{"formula": "InGa2As3", "sg": "Imm2", "case": "(010) surface, 6.2 Å film", "xc": "PBE", "E_surf [J m⁻²]": 0.56}
{"formula": "lautite (CuAsS)", "case": "(1 0 0) surface, 11.3 Å film", "xc": "PBEsol", "CBM depth below vacuum [eV]": 4.24}